Cr3B2 (space group P4/mbm), neutral interstitial H (H_i), B-rich limit, 30-atom supercell by HSE06 (remark: doubtful: it includes the strain energy of another functional's geometry) → ΔE_f 0.80 eV
GeSi4C5 (space group C2), neutral C vacancy (site 3 of 3), 40-atom cell, from the pure elements by HSE06 (remark: doubtful: it includes the strain energy of another functional's geometry) → ΔE_f 3.58 eV